[PBEsol on HSE06 geometries] 4H-silicon carbide (P6_3mc), chromium replacing silicon (Cr_Si), 4H polytype, charge +1, spin 1/2, on the hexagonal site of Si, about C1 symmetry, nucleus: C with 1 Cr at 1.89 Å and 3 Si at 1.91 Å, 1.89 Å from the atom with the most spin: A_iso(¹³C) = -17.7 MHz, axial component b of the carbon-13 hyperfine tensor (A∥ = a + 2b) = 2.65 MHz, Voronoi spin population of the atom = -0.017 electrons